| formula | symmetry | method | remark | formation energy [eV/atom] |
|---|---|---|---|---|
| ordered WS0.75SeTe0.25 | P3m1 | r²SCAN | doubtful: it includes the strain energy of another functional's geometry | -0.62 |